Calculated properties

We ran RS-DDH on trigonal RbZnScBr<sub>6</sub> (P312, trigonal) and found that its calculated energy gap is 5.5 eV.
We ran PET-OMAD-S+D3(BJ) (machine-learned potential) on monoclinic MgZnSi<sub>2</sub>P<sub>4</sub> (Cm, monoclinic) and found that its enthalpy of formation is -0.3 eV atom⁻¹.
We ran PET-OMAD-S (machine-learned potential) on LaAuAl5 (P4/mmm) and found that its bulk modulus K is 82 GPa.
We ran EV93 on B4NAs2Sb (I-42m) (at 0.5 GPa) and found that its one-third of the trace of the high-frequency dielectric tensor is 10.82 and its n<sub>∞</sub> (orientational average) is 3.290.
When BaMgGa3 (I-4m2) is calculated with OFR2, the D(E) averaged from about 0.2 eV below to about 0.2 eV above E<sub>F</sub> is 0.352 states/eV per atom.
We ran AM05 on Heusler YPd<sub>2</sub>Sn and found that its lowest q = 0 optical phonon frequency ν<sub>opt</sub> (minus sign if imaginary) is 68.08 cm⁻¹.
When tetragonal LaHgSbO (P4/nmm, tetragonal) is calculated with LDA, the lowest q = 0 optical phonon frequency ν<sub>opt</sub> (minus sign if imaginary) is 41.96 cm⁻¹.
We ran HSE06+D3(BJ) on monoclinic PoTeCl<sub>2</sub> (C2/m, monoclinic) and found that its direction-averaged hole mass m<sub>h</sub> (harmonic mean) is 0.471 m₀, its ω<sub>max</sub>(Γ) of the simulation cell is 304.5 cm⁻¹ and its alloy formation enthalpy from the C2/m parent compounds PoCl and TeCl is -5.773 meV/atom.
When α-NaFeO2-type SrHfN<sub>2</sub> (R-3m, rhombohedral) is calculated with r2SCAN, the arithmetic mean of the Voigt and Reuss shear moduli is 124.7 GPa, the VRH Young's modulus is 300.8 GPa, the elastic stiffness coefficient c<sub>11</sub> is 345.5 GPa, the elastic stiffness coefficient c<sub>12</sub> is 86.25 GPa and the elastic stiffness coefficient c<sub>13</sub> is 74.92 GPa.
We ran HSE06 on tetragonal RbMgBi (P4/nmm, tetragonal) (ε<sub>biax</sub> = -1.5% in the (110) plane) and found that its volume is 35 Å3/atom.
When hexagonal Y<sub>2</sub>AgAuTe (P-6m2, hexagonal) is calculated with TM, the volume is 26 Å3/atom.
We ran PBEsol on Zr6Al2GaC3 (C2/m) (-1% biaxial strain in the (001) plane) and found that its lowest q = 0 optical phonon frequency ν<sub>opt</sub> (minus sign if imaginary) is 92.88 cm⁻¹.
When tetragonal Y<sub>2</sub>MoNbSi<sub>2</sub> (P-4m2, tetragonal) is calculated with HSE06, the near-E<sub>F</sub> spin polarization is -30.86 % and the maximum spin magnetic moment on a single atom is 0.282 μB.
We ran PBEsol on monoclinic TiMoGe<sub>2</sub>Si<sub>2</sub> (C2, monoclinic) and found that its enthalpy of formation is -0.5 eV atom⁻¹.
When hexagonal RuNi<sub>2</sub>Cu (P-6m2, hexagonal) (ε<sub>biax</sub> = +0.5% in the (11-20) plane) is calculated with PBEsol, the D(E) averaged from about 0.2 eV below to about 0.2 eV above E<sub>F</sub> is 1.077 states/eV per atom, the average electron speed at the Fermi level is 3.188 10⁵ m/s, the strain energy per atom is 0.758 meV/atom and the avg. in-plane stress (+ = tension) is 2.005 GPa.
When tetragonal YZn<sub>3</sub>Ga<sub>4</sub> (P4/mmm, tetragonal) is calculated with PBEsol, the enthalpy of formation is -0.3 eV atom⁻¹.
When Y2CuGa (Fm-3m) is calculated with MS-PBEl, the calculated energy gap is 0.0 eV.
We ran r2SCAN on orthorhombic NbV<sub>3</sub>Ni<sub>2</sub> (Fmm2, orthorhombic) and found that its D(E) averaged from about 0.2 eV below to about 0.2 eV above E<sub>F</sub> is 1.105 states/eV per atom.
We ran HSE06 on tetragonal MoNi<sub>2</sub>Ru (P4/mmm, tetragonal) and found that its enthalpy of formation is 0.3 eV atom⁻¹.
When L12 TiIr<sub>3</sub> (ε<sub>biax</sub> = +1% in the (001) plane) is calculated with PBEsol (remark: without LO-TO splitting), the maximum zone-center phonon frequency (no LO-TO splitting) is 215 cm⁻¹.
When tetragonal Tl<sub>4</sub>GeSb<sub>2</sub>Te (I-42m, tetragonal) is calculated with PBEsol, the volume is 36 Å3/atom.
When trigonal IrTeCl (P3m1, trigonal) is calculated with rev-vdW-DF2, the elastic stiffness coefficient c<sub>13</sub> is 22.31 GPa, the elastic stiffness coefficient c<sub>33</sub> is 29.40 GPa, the elastic stiffness coefficient c<sub>44</sub> is 14.64 GPa and the ν<sub>VRH</sub> is 0.270.
When orthorhombic RbAuS (Cmcm, orthorhombic) (cell parameters taken from CsAuS) is calculated with r2SCAN0, the calculated energy gap is 3.8 eV.
When Pb3HgS2Se2 (R3m) is calculated with LDA (remark: without LO-TO splitting), the maximum zone-center phonon frequency (no LO-TO splitting) is 224 cm⁻¹.